Calculated properties

Within DD-RSH-CAM, Bi on S's site in Zn4SeS3 (space group P-43m) (an ordered alloy) (remark: this charge state isn't settled) is found to have a shortest Bi–Zn separation, defect charge 0 of 2.62 angstrom, a displacement of Bi from the lattice site in charge state 0 of 0.04 angstrom, a shortest Bi–Zn separation, defect charge -1 of 2.55 angstrom and a displacement of Bi from the lattice site in charge state -1 of 0.01 angstrom.